SnZrSr2O6 (I4/m) (+0.8% uniaxial deformation along [001]) was studied in DFT-PBEsol, where its E(ε) − E(0) equals 0.658 meV atom⁻¹ and its applied uniaxial stress (σ > 0 for tension) equals 2.112 GPa. Within MACE-MPA-0 (machine-learned potential), β-FeB (Pnma) (biaxially strained by +2.4% in the (100) plane, cell otherwise fixed) is found to have an E(ε) − E(0) of 16.94 meV atom⁻¹ and a half-trace of the in-plane stress tensor (compression negative) of 13.52 GPa. Within rigid-ion Morse (force field), TiSi2O6 (C2) ((001) in-plane biaxial strain of -1.5%) is found to have an E(ε) − E(0) of 1.367 meV atom⁻¹ and a half-trace of the in-plane stress tensor (compression negative) of -1.067 GPa. Within MACE-MPA-0 (machine-learned potential), MoSi7C8 (R3m) (+1% uniaxial strain along [0001]) is found to have an E(ε) − E(0) of 1.413 meV atom⁻¹ and an applied uniaxial stress (σ > 0 for tension) of 4.191 GPa.